Calculated properties

Formula, Space group, System, Method, Thermopower at 600 K for electron doping of 10²⁰ cm⁻³ in the DOS scattering model [uV/K], "S (p = 10²⁰ cm⁻³, T = 600 K, τ⁻¹ ∝ DOS) [uV/K]"
CaNd3ON3, P4/mmm, "temperature: 600, doping: 20", scattering in proportion to the density of states in PBE with spin-orbit coupling, -7, -75